Compound	Case	Functional	Mean formation energy per adsorbate (0.8 per nm², against BH3(g) and H2(g)) [eV]	Mean formation energy per adsorbate (2.5 per nm², against BH3(g) and H2(g)) [eV]	Mean formation energy per adsorbate (5.0 per nm², against BH3(g) and H2(g)) [eV]	Mean formation energy per adsorbate (7.6 per nm², against BH3(g) and H2(g)) [eV]	Mean formation energy per adsorbate (10.1 per nm², against BH3(g) and H2(g)) [eV]	Mean formation energy per adsorbate (13.4 per nm², against BH3(g) and H2(g)) [eV]
an adlayer of BH on Ir(100)	1.19 nm² cell	optB88-vdW//rev-vdW-DF2	-2.47	-2.49	-2.49	-2.42	-2.27	-2.13